Simulation summary

DD-r2SCANH gives Ba2SrO3 in Immm (-1.5% uniaxial strain along [010]) a calculated band gap of 4.47 eV.

r2SCAN gives CoCu2In2 in P3m1 (at 8 GPa) a calculated band gap of 0.00 eV.

GAM gives AuC4N3 in Ima2 a calculated band gap of 3.31 eV.

sX-LDA gives B2 PdAl a calculated band gap of 0.00 eV.

HSE06 gives CsAgLi2Sn2S4 in Cm (on the lattice of CsKLi2Sn2S4) a calculated band gap of 2.02 eV.

r2SCAN gives YScCu4 in C2/m a calculated band gap of 0.00 eV.

HSE06 gives MgCuP in P4/nmm a calculated band gap of 0.67 eV.

HISS+SOC gives Cd2Mg2SeTe3 in P3m1 (+1.5% shear strain between [1-100] and [11-20]) a calculated band gap of 2.05 eV.

PBEsol+D3(BJ) predicts that LiLaNI in R3m has a calculated band gap of 2.11 eV.

HSE06 gives Cu2CdGeSe3Te in Cm a calculated band gap of 0.81 eV.

RS-DDH predicts that LiZnCl3 in Cmc21 has a calculated band gap of 7.16 eV.

HSE06 gives Hf4S5Te3 in P3m1 a calculated band gap of 0.00 eV.